Simulation summary

rev-vdW-DF2 run on reaction Ru(C2H5)Cp(CO)2* → Ru(C2H5)Cp(CO)* + CO* on Ru(0001) finished: Ru–C distance in the transition state, breaking bond = 2.33 Å, absolute value of the transition-state imaginary frequency, frozen slab = 65 cm-1, net Bader charge of the adsorbate at the transition state = -0.64 e, zero-point energy contribution to the forward activation barrier = -0.04 eV